Calculated properties

PBEsol+SOC run on Bi₂CeLaNi₂ (P4̄m2) finished: density of states within about 0.2 eV of the Fermi level = 1.418 states/eV per atom, largest spin moment on one atom = 0.634 μB, largest orbital moment on one atom, in size = 0.637 μB
PBEsol0 run on As₄In₂PbZn (I4̄2m) finished: volume = 27 Å³ per atom
EAM (force field) run on Cu₂Ni₇ (P6̄2m) finished: elastic constant C44 = 30.81 GPa, Poisson's ratio (Hill average) = 0.326, longitudinal speed of sound in a polycrystal = 4.718 km/s, transverse speed of sound in a polycrystal = 2.396 km/s, elastic Debye temperature = 355.6 K
r2SCAN+D3(BJ)-ATM run on C₆F₆ (P2₁/c) finished: hole mass (harmonic mean over directions) = 4.003 m_e
LDA+SOC run on YRh6Ge4 (P-6m2) finished: density of states within about 0.4 eV of the Fermi level = 0.442 states/eV per atom
GGA-PBEsol run on Al₄LuNb₂ (I4/mmm), under biaxial strain of +3% in the (001) plane finished: volume = 18 Å³ per atom
vdW-DF-C09 run on AlBN₂ (P2₁/m) (remark: doubtful: it includes the strain energy of another functional's geometry) finished: formation energy = -0.1 eV per atom
AM05 run on Ba2MgHgAs4 (I-4m2) (remark: doubtful: it includes the strain energy of another functional's geometry) finished: formation energy = -0.8 eV per atom
M06-SX run on Hf₃PtSe₈ (P1), under biaxial strain of -2% in the (001) plane finished: theoretical smallest direct gap = 1.315 eV
r²SCAN run on AlNb₃ (Immm), in the AlW₃ lattice finished: density of states within about 0.2 eV of the Fermi level = 0.948 states/eV per atom, mean Fermi velocity = 3.573 10⁵ m/s
WC run on Ba₂LaO₆Ta (R3̄) (remark: doubtful: the cells may differ in a second way, such as a distortion that only some of them made, so their differences needn't come from the stated change) finished: theoretical band gap = 3.7 eV
PBEsol+DMFT run on CoMn₂Ni₃W₆ (P4mm) finished: largest lasting moment of a d shell in the paramagnet = 1.585 μB, largest instantaneous moment of a d shell = 2.472 μB, mass enhancement of the quasiparticles = 2.150